First-principles data

compound	symmetry	system	functional	remark	result
bilayer of WSiGeN4 (N-Si-N-W-N-Ge-N from the bottom) midway between AbBcBbA BcCaCcB and AbBcBbA CaAbAaC stacking	-	bottom-up stacking notation, uppercase anions	rev-vdW-DF2	not checked against measurements	total energy relative to AbBcBbA BcCaCcB stacking 9.98 meV per unit cell; interlayer distance between facing atomic planes 3.032 Å; electrostatic potential jump from the vacuum below to the vacuum above -1011.9 mV
In on Se's site in free-standing monolayer 1T-PtSe2	-	-	r²SCAN+rVV10	-	most stable charge state for E$_F$ at midgap 0.00 e
a-GaZnO (Ga:Zn = 1:5)	-	Zn atom (bonded to 4 O; 3.10 Å from the defect) at an O vacancy holding two H (charge +2; as one H on metal and a hydroxyl; the missing O was bonded to 1 Ga and 3 Zn; nearest metals Ga at 1.8 Å, Zn at 1.9 Å, Zn at 2.5 Å, Ga at 3.2 Å and Zn at 3.2 Å)	HSE06 on r²SCAN geometries	such values missed their lab check; a learned potential made the glass	C_Q(⁶⁷Zn) 35.2 MHz
beta-Si3N4	P63/m	Hg on Si's site, charge 0, spin 1, about Cs symmetry, nucleus: Si with 4 N at 1.71 to 1.74 Å, 4.19 Å from the atom with the most spin, mean of 2 alike	HSE	the isotropic part lacks core polarization	²⁹Si A-tensor principal component of least magnitude 11.4 MHz; intermediate-magnitude principal value of the ²⁹Si hyperfine tensor 12.1 MHz; ²⁹Si A-tensor eigenvalue of greatest magnitude 12.5 MHz
polar orthorhombic (Pca21) Hf0.5Zr0.5O2 with Gd on 6.25% of the cation sites, Ti on 3.12% of the cation sites and compensating vacancies on 1.56% of the O sites	-	stress-free, one quasi-random Zr15Hf14Gd2TiO63 cell, single domain, axis 1 the long one and 3 along the polarization as counted from fluorite	HSE	not checked against measurements; functionals disagree widely	clamped-film piezoelectric coefficient d33,f along c -6.08 pm/V
bare W(110) surface	-	In atom (bonded to 4 W of the surface) of reacted InCl3 (split into In (on W) and 3 × Cl (on W)), surface concentration Γ = 0.88 nm⁻²	r²SCAN ΔSCF on r²SCAN+rVV10 geometries	not checked against measurements; other products may be lower	In 3d5/2 BE shift from In with 3 bonded Cl neighbors in InCl$_3$ vapor (WF of the adsorbate-free surface added) -5.26 eV; In 3d5/2 binding-energy shift excluding final-state relaxation, with the pre-adsorption surface work function added (reference: In bonded to 3 Cl in gas-phase InCl$_3$) -1.58 eV; final-state (FS) term of the In 3d5/2 CLS (ref. In bound to 3 Cl in InCl$_3$ gas, adsorbate-free surface WF added) -3.68 eV
Si–O bond cleavage in Si(OH)$_3$-OSiH$_3$ (a cluster model of SiO$_2$) by H$_3$PO$_4$ in aqueous solution	-	6 additional explicit H₂O, etchant at 1 mol L⁻¹, associative reaction path	PBE0-D3(BJ)/SMD//B3LYP-D4	this method missed its lab check; the change with temperature is unreliable	per-bond log10 TST rate (rate in s⁻¹) for 1 M etchant at T = 80 °C 0.6; per-bond log10 TST rate (rate in s⁻¹) for 1 M etchant at T = 160 °C 1.1
gaseous Cr(C2Me2)(CO)4⁺	-	doublet, cation of: (2-butyne)tetracarbonylchromium	r²SCAN-D4//ωB97X-D3(BJ)	-	quartet-state electronic energy with respect to the doublet state 0.79 eV
m-HfO$_2$	-	Ca$_{Hf}$-Cu$_{i}$ associate, most stable geometry for each charge state	HSE	not checked against measurements	defect relaxation volume for q = 0 11.9 Å^3
a-InZnO (In:Zn = 2:1)	-	O atom (neighbours Zn at 1.96 Å (which has 5 O), In at 2.12 Å (6 O), In at 2.17 Å (6 O), In at 2.42 Å (6 O)), defect-free, melt-quenched sample 8, broadened by 1 eV, energy scale aligned to the experimental peak of ZnO	r²SCAN with half a core hole	such values missed their lab check; a learned potential made the glass	O K-edge XANES onset energy at σ = 0.25 Mb 531.17 eV; O K-edge XAS centroid (528–548 eV) 538.64 eV; O K-edge XANES peak energy (peak 1 of 4) 533.2 eV; O K-edge absorption peak energy (2nd of 4 peaks) 535.5 eV; O K-edge absorption peak energy (3rd of 4 peaks) 539.9 eV; O K-edge XANES peak energy (peak 4 of 4) 544.3 eV
diamond cubic Si	Fd$\bar{3}$m, no. 227	Au$_{Si}$-Ge$_{Si}$ associate, charge +1, spin 1, about Cs symmetry, nucleus: Si with 4 Si at 2.35 to 2.36 Å, 5.95 Å from the atom with the most spin, mean of 2 alike	DD-PBE0 on HSE06 geometries	the ground state is unsure; the isotropic part lacks core polarization	²⁹Si isotropic hf coupling (A$_{xx}$ + A$_{yy}$ + A$_{zz}$)/3 -8.79 MHz; ²⁹Si anisotropic hyperfine parameter b (with A∥ = a + 2b) -2.38 MHz
O vacancy plus N close to the interface between orthorhombic-phase HfO$_2$(100) and amorphous SiO$_2$	-	within orthorhombic-phase HfO$_2$ at a distance of 0.7 Å from interface 1	HSE	one site in one model; this method missed its lab check	E$_t$ − E$_V$ (+2/+1, o-HfO$_2$) 2.39 eV; E$_t$ − E$_V$ (+1/0, o-HfO$_2$) 2.85 eV; E$_t$ − E$_V$ (0/-1, o-HfO$_2$) 2.94 eV
ZnInGaO$_4$	R3m, no. 160	Si$_{O}$, site: O, ordered, coordinated by 1 Zn + 3 In, charge +4, Si relaxed off the lattice site, akin to an interstitial adjacent to a vacancy	r²SCAN	rough, as an atom is too loosely held to be harmonic	k$_{stretch}$(Si–O) for the 3 nearest O neighbouring Si or its starting site 23.9 eV/Å²; Si–O bond-stretching force constant (4th closest O atom among the neighbours of Si and of its original site) 16.3 eV/Å²; radial force constant for the shortest Si–In contact (counting In atoms neighbouring Si or its unrelaxed site) 3.7 eV/Å²; Si–In bond-stretching force constant k (2nd–3rd closest In among the neighbours of Si and of its original site) 2.2 eV/Å²; radial force constant for the shortest Si–Zn contact (counting Zn atoms neighbouring Si or its unrelaxed site) 0.7 eV/Å²
gas-phase adduct of NbF$_5$ with PH$_3$ preceding protonolysis to Nb(PH$_2$)F$_4$ and HF	-	singlet spin state	r²SCAN-D4//ωB97X-D3(BJ)	not checked against measurements	ΔH(298 K) relative to separated reactants -47.2 kJ mol⁻¹
regular As–As bond with 2 extra F near the interface of As-terminated In$_{0.5}$Ga$_{0.5}$As(001) capped by Al$_2$O$_3$	-	in In$_{0.5}$Ga$_{0.5}$As, 1.2 Å from the lower As-terminated In$_{0.5}$Ga$_{0.5}$As(001)/Al$_2$O$_3$ interface (no. 2)	HISS	one site in one model; shallow levels aren't counted; the passivant doesn't stay bonded at the defect; includes a wider rearrangement of the stack	most stable defect charge state with the Fermi energy at the valence-band maximum of In$_{0.5}$Ga$_{0.5}$As 0.00 e; thermodynamically stable charge state at E$_F$ = E$_{CBM}$ in In$_{0.5}$Ga$_{0.5}$As -2 e
CuCl surface with (110) orientation	-	ligand transfer Cl* + Si(CH3)3(NMe2) → NMe2* + SiCl(CH3)3, which hands NMe2 to a top Cu atom (originally bonded to 3 Cl), cell area 1.60 nm²	rev-vdW-DF2//r²SCAN+rVV10	r2SCAN+rVV10 missed its lab check on barriers; other bonds change too; the product has a lower form; the whole slab distorted, so it may not be the real surface	E$_a$,overall (largest rise from any state to a later one, incl. desorption) 1.92 eV
adsorbate-free TiN(100)	-	etch step O2(g) → 2 O (each on 1 Ti) (O2 breaking its O-O bond), cell area 1.16 nm²	rev-vdW-DF2//r²SCAN+rVV10	not checked against measurements	pre-reaction adsorption energy, negative for a bound state -3.04 eV; reaction energy referenced to the separated reactants -5.68 eV
Hf-site In near the a-HfO$_2$/a-InGaZnO$_4$ interface	-	within a-HfO$_2$, 2.1 Å beyond interface 1, first shell of 7 O	HSE	one site in one model	total spin moment in charge state +1 0.00 Bohr magnetons; length of the shortest bond formed by the In atom, with O, charge state +1 2.083 Å; intrinsic atomic orbital (IAO) partial charge of In in charge state +1 1.17 e
rutile SnO2	P42/mnm	Ga on Sn's site next to Ta on Sn's site, in its lowest form at each charge	HSEsol	not checked against measurements	defect relaxation volume for q = 0 -6.5 Å^3; biaxial strain coefficient of the formation energy, (001) plane, tensile strain positive, charge state q = 0 73 meV/%; strain derivative of the defect formation energy under uniaxial tension along [100], charge state 0 15 meV/%
gaseous SbOBr3	-	name: tribromooxoantimony	binary-encounter-Bethe (BEB) theory on G0W0 levels//ωB97X-D3(BJ)	this method missed its lab check	peak electron-impact TICS 17.5 Å²
Pca2₁ ZrO$_2$ with 6.25% Ba on cation sites, compensated by vacancies on 3.12% of O sites	-	on a (111) polar-phase template at +2% epitaxial strain, in its own energetically favored orientation, one Zr$_{30}$Ba$_2$O$_{62}$ quasirandom configuration	r²SCAN	not checked against measurements; the best-oriented polar phase is strongly distorted	shortest pseudocubic lattice parameter 5.125 Å; intermediate edge length of the pseudocubic cell 5.197 Å; max(a$_{pc}$, b$_{pc}$, c$_{pc}$) 5.323 Å
TiB$_2$	P6/mmm, no. 191	C interstitial migration, direction of minimum diffusion coefficient: [001]	r²SCAN+rVV10 + harmonic transition-state theory on rescaled r²SCAN geometries and vibrations	not checked against measurements; one hop wasn't confirmed by a DFT saddle, so a barrier may be higher; most of the impurity would be trapped at vacancies, so a measured diffusivity would be lower; reaching this path from the most stable site may cost more	log10 diffusivity (m²/s, T = 100 °C) -14.8; log10 diffusivity (m²/s, T = 400 °C) -10.9; log10 diffusivity (m²/s, T = 800 °C) -9.2; activation energy for diffusion from the Arrhenius slope at 400 °C 0.64 eV; base-10 logarithm of the Arrhenius prefactor for diffusion in m²/s at 400 °C -6.1
Mo in place of one Ta atom 3.3 Å below the N-terminated ε-TaN(10-11) surface	-	-	RPBE on rescaled rev-vdW-DF2 geometries	the same calculation in rev-vdW-DF2 missed its lab check on pure metals	Mo_Ta defect formation energy with chemical potentials from solid Mo and solid Ta 1.20 eV
3C polytype of SiC (F-43m) with beryllium substituting for 3.12% of the carbon at a dopant density of 1.5×10²¹ cm⁻³	-	periodic impurity array (q = 0), undoped r2SCAN latt. params., site sym. -42m, w/o SOC	TASK on r²SCAN geometries	not checked against measurements; another form is close in energy, and other methods may prefer it; the valence band edge is ill-defined	calculated centre of gravity of the lowest minority-spin impurity band in the gap above the valence-band edge 0.98 eV; calculated onset of the lowest minority-spin impurity band in the gap relative to E$_{VBM}$ 0.72 eV; calculated lowest spin-minority gap impurity band, upper edge above the VBM 1.26 eV; occupancy f of the lowest minority-spin impurity band (IB) in the gap 100 %; fraction on Be of the lowest minority-spin impurity band in the gap 25 %; lowest minority-spin in-gap IB weight on Be's neighbors 29 %